Simulation summary

| formula | symmetry | system | functional | conduction band minimum below the vacuum level [eV] |
|---|---|---|---|---|
| sudovikovite (platinum diselenide) | - | nanosheet, 1 layer | rev-vdW-DF2 | 4.6 |
| YSeO3F | P2_1/m | (0 1 0) facet, 14.0 Å film | r²SCAN | 2.5 |
| calcium tin oxide (CaSnO3) | Cmcm | (1 1 0) facet, 9.0 Å film | GGA-PBEsol | 4.1 |
| As2SSe2 | R-3m | sheet, 1 layer | LDA | 4.8 |